Computed values

Calculations on a Ga atom (bonded to 4 O at 1.82 to 1.90 Å) in InGaZnO4 (amorphous, low density, 5.24 g/cm³) (defect-free, quenched sample 4) with r2SCAN meta-GGA (remark: such values missed their lab check; a learned potential made the glass; the sign means little, as η is near 1) yield a C_Q(⁷¹Ga) of -9.3 MHz and a ηQ of 0.90.
With HSE06 on r2SCAN geometries, we obtain for a Ga atom (neighbours O at 1.84, 1.84 and 1.90 Å; H at 1.58 Å; nearest metal In at 3.00 Å; 1.58 Å from the defect) at an O vacancy holding one H (charge -1; as H on metal; the missing O was bonded to 2 In and 1 Ga; nearest metals In at 1.4 Å, In at 1.8 Å, Ga at 2.3 Å, Zn at 3.4 Å and Zn at 3.4 Å) in a-InGaZnO (In:Ga:Zn = 1:3:2) (remark: such values missed their lab check; a learned potential made the glass; metals trap two of the electrons, and in HSE06 such forms are almost never as stable as charge +1) a C_Q(⁷¹Ga) of -16.4 MHz and a ηQ of 0.85.
Calculations on a Ga atom (bonded to 4 O at 1.85 to 1.88 Å) in amorphous Ga2O3 (defect-free, quenched sample 2) with r2SCAN meta-GGA (remark: such values missed their lab check; a learned potential made the glass) yield a C_Q(⁷¹Ga) of -11.5 MHz and a ηQ of 0.61.
With LAK on r2SCAN geometries, we obtain for a Ga atom (bonded to 5 O; 2.68 Å from the defect) at an O vacancy (charge 0; the missing O was bonded to 1 In and 2 Ga; nearest metals Ga at 2.0 Å, In at 2.0 Å, Ga at 2.7 Å, Ga at 3.2 Å and In at 3.5 Å) in a-InGaO (In:Ga = 3:1) (remark: such values missed their lab check; a learned potential made the glass) a C_Q(⁷¹Ga) of 34.4 MHz.
With r2SCAN with semicore states, we obtain for a Ga atom (bonded to 4 O at 1.82 to 1.88 Å) in a-InGaO (In:Ga = 1:5) (defect-free, quenched sample 2) (remark: such values missed their lab check; a learned potential made the glass) a C_Q(⁷¹Ga) of -14.6 MHz.
Calculations on a Ga atom (neighbours O at 1.84, 1.85, 1.89, 1.95 and 2.28 Å; nearest metal Ga at 2.90 Å; 2.37 Å from the defect) at interstitial H (charge +1; as a hydroxyl; nearest metals Ga at 2.4 Å, Zn at 2.5 Å, Zn at 2.5 Å, Ga at 2.7 Å and Ga at 2.8 Å) in a-GaZnO (Ga:Zn = 2:1) with r2SCAN meta-GGA (remark: such values missed their lab check; a learned potential made the glass; the sign means little, as η is near 1) yield a C_Q(⁷¹Ga) of -16.8 MHz and a ηQ of 0.95.
With r2SCAN meta-GGA, we obtain for a Ga atom (bonded to 4 O; 2.60 Å from the defect) at an O vacancy (charge +2; the missing O was bonded to 2 Ga and 1 Zn; nearest metals Zn at 2.2 Å, Ga at 2.3 Å, Ga at 2.6 Å, Zn at 3.3 Å and Zn at 3.5 Å) in a-InGaZnO (In:Ga:Zn = 1:2:1) (remark: such values missed their lab check; a learned potential made the glass) a C_Q(⁷¹Ga) of 30.5 MHz and a ηQ of 0.34.